First-principles data

We ran r2SCAN on GaMoB [Cmcm] and found that its shear modulus is 133 GPa and its Young's modulus is 333 GPa.
We ran r2SCAN on MnHo₄S₇ [Cm] (remark: 4f moments left out) and found that its magnetic moment is 0.0 μB/atom.